Within r2SCAN, from the optical spectrum, B2 PtHf (space group Pm-3m, cubic) is found to have a Drude plasma frequency of 6.97 eV.
tetragonal Ba5O4 (space group I4/mmm, tetragonal) was studied in optB86b-vdW, where its atomic volume equals 23.7 Å³ per atom.
orthorhombic CdSr4Si7 (space group Fmm2, orthorhombic) was studied in DFT-r2SCAN, where its net magnetization equals 0.00 μ_B/atom.
Within r2SCAN+rVV10, berndtite (SnS2) (space group P-3m1, trigonal) is found to have an atomic volume of 23.1 Å³ per atom.